Calculated properties

polar orthorhombic HfO2 (space group 29) with cation-site Mg at 3.12% and compensating O vacancies on 1.56% of the O sublattice, (001) thin film, in-plane biaxial strain -1%, one Hf31MgO63 quasirandom supercell, homogeneous ferroelectric switching along the polar/spacer layer-exchange path by r2SCAN+rVV10 (remark: this method missed its lab check; real films switch at far lower fields) -> intrinsic coercive field from the path's steepest slope (forward) 16.6 MV/cm, intrinsic coercive field from the path's steepest slope (backward) 14.7 MV/cm
polar orthorhombic Hf0.5Zr0.5O2 (space group 29) with cation-site Mg at 3.12% and compensating O vacancies on 1.56% of the O sublattice, uniform cation-plane-crossing switching path through Pbcm (oxygen crosses), (111) film, ε_biax = -2%, one quasirandom Zr16Hf15MgO63 cell by DFT-LDA (remark: the same calculation in r2SCAN+rVV10 missed its lab check; real films switch at far lower fields) -> intrinsic coercive field from the path's steepest slope (forward) 16.8 MV/cm, intrinsic coercive field from the path's steepest slope (backward) 16.0 MV/cm
w-Al0.67Sc0.33N:La with La at 16.7% of cation sites, film orientation (0001), biaxial strain +2%, one Al24Sc16La8N48 SQS, switching path: uniform, via layered hexagonal by r²SCAN (remark: the same calculation in r2SCAN+rVV10 missed its lab check; real films switch at far lower fields) -> intrinsic coercive field from the path's steepest slope (forward) 18.9 MV/cm, intrinsic coercive field from the path's steepest slope (backward) 20.6 MV/cm
polar orthorhombic HfO2 with both Si substitution (3.12% of cation sites) and uncompensated O-site vacancies (3.12% of O sites), unstressed, a single quasi-random Hf31SiO62 supercell, uniform P reversal in which polar and spacer layers trade places by GGA-PBEsol (remark: the same calculation in r2SCAN+rVV10 missed its lab check; real films switch at far lower fields) -> intrinsic coercive field from the path's steepest slope (forward) 19.0 MV/cm, intrinsic coercive field from the path's steepest slope (backward) 10.4 MV/cm
w-GaN:Sc with Sc at 41.7% of cation sites, film orientation (0001), biaxial strain +3%, one Ga28Sc20N48 SQS, switching path: uniform, via layered hexagonal by r2SCAN+rVV10 (remark: this method missed its lab check; real films switch at far lower fields) -> intrinsic coercive field from the path's steepest slope (forward) 12.4 MV/cm, intrinsic coercive field from the path's steepest slope (backward) 12.5 MV/cm
w-ZnO:Sr with Sr at 8.33% of cation sites, fully relaxed, one Zn44Sr4O48 SQS, uniform switching through the layered hexagonal (P6_3/mmc) structure by r²SCAN (remark: the same calculation in r2SCAN+rVV10 missed its lab check; real films switch at far lower fields) -> intrinsic coercive field from the path's steepest slope (forward) 19.4 MV/cm, intrinsic coercive field from the path's steepest slope (backward) 19.3 MV/cm
w-Al0.75Sc0.25N:La with La at 8.33% of cation sites, film orientation (0001), biaxial strain +2%, one Al32Sc12La4N48 SQS, switching path: uniform, via layered hexagonal by r²SCAN (remark: the same calculation in r2SCAN+rVV10 missed its lab check; real films switch at far lower fields) -> intrinsic coercive field from the path's steepest slope (forward) 21.7 MV/cm, intrinsic coercive field from the path's steepest slope (backward) 20.8 MV/cm
Al,F-codoped polar orthorhombic HfO2 (Pca2₁) with Al on 12.5% of cation sites and F on 6.25% of anion sites, cell relaxed to zero stress, single Hf28Al4O60F4 SQS, all units switched together via the tetragonal structure by r2SCAN+rVV10 (remark: this method missed its lab check; a more distorted form of the stress-free polar phase is lower; the tetragonal structure is distorted; real films switch at far lower fields) -> intrinsic coercive field from the path's steepest slope (forward) 12.6 MV/cm, intrinsic coercive field from the path's steepest slope (backward) 12.8 MV/cm
polar orthorhombic HfO2 (space group 29) with cation-site Ni at 3.12% and compensating O vacancies on 1.56% of the O sublattice, cell relaxed to zero stress, single Hf31NiO63 SQS, all units switched together through Pbcm, oxygen penetrating the cation planes by GGA-PBEsol (remark: the same calculation in r2SCAN+rVV10 missed its lab check; real films switch at far lower fields) -> intrinsic coercive field from the path's steepest slope (forward) 17.3 MV/cm, intrinsic coercive field from the path's steepest slope (backward) 17.4 MV/cm
polar orthorhombic (Pca21) Hf0.5Zr0.5O2, (001) thin film, in-plane biaxial strain -1%, one Hf16Zr16O64 quasirandom supercell, homogeneous ferroelectric switching along the polar/spacer layer-exchange path by r²SCAN (remark: the same calculation in r2SCAN+rVV10 missed its lab check; real films switch at far lower fields) -> intrinsic coercive field from the path's steepest slope (forward) 15.2 MV/cm, intrinsic coercive field from the path's steepest slope (backward) 15.2 MV/cm
Si-doped polar orthorhombic Hf0.5Zr0.5O2 (Pca2₁) with Si on 6.25% of cation sites, (111) layer under equibiaxial strain of -1%, one Hf15Zr15Si2O64 special quasi-random cell, domain-wall-free polarization reversal through the tetragonal phase by DFT-LDA (remark: the same calculation in r2SCAN+rVV10 missed its lab check; the tetragonal structure is distorted; real films switch at far lower fields) -> intrinsic coercive field from the path's steepest slope (forward) 13.2 MV/cm, intrinsic coercive field from the path's steepest slope (backward) 9.7 MV/cm
polar orthorhombic (Pca21) ZrO2 with In on 12.5% of the cation sites and Nb on 12.5% of the cation sites, stress-free, one quasi-random Zr24In4Nb4O64 cell, uniform polarization reversal through the tetragonal structure by r²SCAN (remark: the same calculation in r2SCAN+rVV10 missed its lab check; real films switch at far lower fields) -> intrinsic coercive field from the path's steepest slope (forward) 5.7 MV/cm, intrinsic coercive field from the path's steepest slope (backward) 9.6 MV/cm
Zr-doped Pca21 HfO2, 25% of cation sites, with (010)-layered dopants occupying adjacent cation planes in sequence, uniform P → −P switching, polar ↔ spacer layer conversion, unstressed Hf24Zr8O64 cell by DFT-LDA (remark: the same calculation in r2SCAN+rVV10 missed its lab check; another path to the same state is lower; real films switch at far lower fields) -> intrinsic coercive field from the path's steepest slope (forward) 22.6 MV/cm, intrinsic coercive field from the path's steepest slope (backward) 22.7 MV/cm
w-Al0.67Sc0.33N:Lu with Lu at 8.33% of cation sites, fully relaxed, one Al28Sc16Lu4N48 SQS, uniform switching through the layered hexagonal (P6_3/mmc) structure by DFT-LDA (remark: the same calculation in r2SCAN+rVV10 missed its lab check; real films switch at far lower fields) -> intrinsic coercive field from the path's steepest slope (forward) 7.0 MV/cm, intrinsic coercive field from the path's steepest slope (backward) 6.7 MV/cm
polar orthorhombic Hf0.5Zr0.5O2 (space group 29) with cation-site Y at 6.25% and compensating O vacancies on 1.56% of the O sublattice, (001) layer under equibiaxial strain of -3%, one Hf15Zr15Y2O63 special quasi-random cell, domain-wall-free polarization reversal through the tetragonal phase by r²SCAN (remark: the same calculation in r2SCAN+rVV10 missed its lab check; real films switch at far lower fields) -> intrinsic coercive field from the path's steepest slope (forward) 10.7 MV/cm, intrinsic coercive field from the path's steepest slope (backward) 8.3 MV/cm
polar orthorhombic HfO2 (space group 29) with cation-site Ba at 3.12% and compensating O vacancies on 1.56% of the O sublattice, uniform cation-plane-crossing switching path through Pbcm (oxygen crosses), (001) film, ε_biax = -3%, one quasirandom Hf31BaO63 cell by r2SCAN+rVV10 (remark: this method missed its lab check; real films switch at far lower fields) -> intrinsic coercive field from the path's steepest slope (forward) 21.1 MV/cm, intrinsic coercive field from the path's steepest slope (backward) 18.8 MV/cm
polar orthorhombic (Pca21) HfO2 with Sc on 6.25% of the cation sites and compensating vacancies on 1.56% of the O sites, stress-free, one quasi-random Hf30Sc2O63 cell, uniform polarization reversal through the tetragonal structure by r2SCAN+rVV10 (remark: this method missed its lab check; real films switch at far lower fields) -> intrinsic coercive field from the path's steepest slope (forward) 16.3 MV/cm, intrinsic coercive field from the path's steepest slope (backward) 15.6 MV/cm
polar orthorhombic HfO2 (space group 29) with cation-site Al at 6.25% and compensating O vacancies on 1.56% of the O sublattice, uniform cation-plane-crossing switching path through Pbcm (oxygen crosses), (001) film, ε_biax = -1%, one quasirandom Hf30Al2O63 cell by r²SCAN (remark: the same calculation in r2SCAN+rVV10 missed its lab check; real films switch at far lower fields) -> intrinsic coercive field from the path's steepest slope (forward) 19.4 MV/cm, intrinsic coercive field from the path's steepest slope (backward) 16.1 MV/cm
wurtzite AlN with Ca on 12.5% of the cation sites and Zr on 12.5% of the cation sites, stress-free, one quasi-random Al36Ca6Zr6N48 cell, uniform polarization reversal through the layered hexagonal structure by r²SCAN (remark: the same calculation in r2SCAN+rVV10 missed its lab check; real films switch at far lower fields) -> intrinsic coercive field from the path's steepest slope (forward) 22.5 MV/cm, intrinsic coercive field from the path's steepest slope (backward) 20.5 MV/cm
Ce-doped polar orthorhombic HfO2 (Pca2₁) with Ce on 6.25% of cation sites, (001) thin film, in-plane biaxial strain +2%, one Hf30Ce2O64 quasirandom supercell, homogeneous ferroelectric switching along the polar/spacer layer-exchange path by r2SCAN+rVV10 (remark: this method missed its lab check; the path passes a structure below both polar states; real films switch at far lower fields) -> intrinsic coercive field from the path's steepest slope (forward) 19.8 MV/cm, intrinsic coercive field from the path's steepest slope (backward) 20.2 MV/cm
w-AlN:Dy with Dy at 33.3% of cation sites, fully relaxed, one Al32Dy16N48 SQS, uniform switching through the layered hexagonal (P6_3/mmc) structure by r²SCAN (remark: the same calculation in r2SCAN+rVV10 missed its lab check; real films switch at far lower fields) -> intrinsic coercive field from the path's steepest slope (forward) 24.9 MV/cm, intrinsic coercive field from the path's steepest slope (backward) 27.0 MV/cm
cation-deficient wurtzite AlN with 4.17% of cation sites vacant to compensate Zr on 12.5% of cation sites, fully relaxed, one Al40Zr6N48 SQS, uniform switching through the layered hexagonal (P6_3/mmc) structure by DFT-LDA (remark: the same calculation in r2SCAN+rVV10 missed its lab check; real films switch at far lower fields) -> intrinsic coercive field from the path's steepest slope (forward) 17.1 MV/cm, intrinsic coercive field from the path's steepest slope (backward) 16.7 MV/cm
polar orthorhombic (Pca2_1) ZrO2, Ga on 6.25% of cation sites, Sc on 6.25% of cation sites, compensating O vacancies on 3.12% of O sites, unstressed, a single quasi-random Zr28Ga2Sc2O62 supercell, uniform P reversal in which polar and spacer layers trade places by r2SCAN+rVV10 (remark: this method missed its lab check; the polar phase is strongly distorted; real films switch at far lower fields) -> intrinsic coercive field from the path's steepest slope (forward) 6.8 MV/cm, intrinsic coercive field from the path's steepest slope (backward) 5.0 MV/cm
wurtzite GaN with Zn on 25% of the cation sites and Ti on 25% of the cation sites, stress-free, one quasi-random Ga24Zn12Ti12N48 cell, uniform polarization reversal through the layered hexagonal structure by r²SCAN (remark: the same calculation in r2SCAN+rVV10 missed its lab check; real films switch at far lower fields) -> intrinsic coercive field from the path's steepest slope (forward) 24.1 MV/cm, intrinsic coercive field from the path's steepest slope (backward) 22.2 MV/cm